compound; symmetry; case; functional; remark; calculated bandgap energy [eV]; lab value
Mg₂Sc₂Ti; #139; sheared by +1.5% between the [001] and [110] axes; PBEsol+DMFT; -; 0.00; -
HfPb₂; #63; -; optB88-vdW; -; 0.00; -
CdCr₂VO₆; #146; +3% [112̄0] uniaxial strain; HSEsol; -; 2.25; -
G-phase MnAl₁₂; -; -; r2SCAN-L; -; 0.00; -
β-KrF₂; -; at 3 gigapascals; rev-vdW-DF2; -; 2.28; -
epsilon-Bi2O3; Pccn; +2% uniaxial strain along [100], other dimensions held; DFT-HSE06; -; 3.24; Bi2O3 (phase not stated): band gap 2.8 eV (n-type)
InGa3N3Sb; Cm; -2.4% biaxial strain in the (001) plane; DFT-r2SCAN; -; 0.00; -
CdSiSbAs; #24; -; DFT-HSE06; -; 0.81; -
Al₇P₆Sb; #8; -; PBE0; -; 1.84; -
UV₂; #227; -; HSEsol; -; 0.00; -
NiSeO3; Pnma; -1.5% biaxial strain in the (001) plane; DFT-HSE06; not the ground state; 4.15; -
MgCdSn₂O₄; #25; -; rev-vdW-DF2; -; 0.52; -
Ta₅WCr₄; #123; -; r2SCAN+rVV10; -; 0.00; -
Mg₂GeO₄; #74; -; evGW0@r2SCAN; -; 6.39; Mg2GeO4 (spinel, Fd-3m): optical gap 5.1 eV (film, spectroscopic ellipsometry)
BaSrCa₄P₂Bi₂; #107; -; DFT-HSE06; -; 1.60; -
Ce₂CuAuO₂S₂; #11; at the lattice parameters of Ce₂CuAgO₂S₂; DFT-PBEsol; -; 0.00; -
C₁₂F₈N₄S₂; #12; at 3 gigapascals; PBE0; -; 1.33; -
Sr₄In₂Zn₆Sn₃Ge₅; #42; +0.75% (001) biaxial strain; HISS; -; 0.00; -
CeCuHf₂N₄; #63; -; PBEsol+SOC; -; 0.00; -
ε-MoO₃; -; -1% (001) biaxial strain; DFT-HSE06; -; 3.02; unstrained MoO3 (α, orthorhombic): band gap 3.0 eV (bulk, approximate value)
Pb₄S₃Te; #12; +1.5% [100] uniaxial strain; DFT-r2SCAN; -; 0.74; -
BaAu₂P₄; #70; -; DFT-HSE06; -; 0.66; -
Ca₃SeO₆; #148; -; DFT-HSE06; -; 5.07; -
InNi₈CuSn₂; #156; -; HISS; -; 0.00; -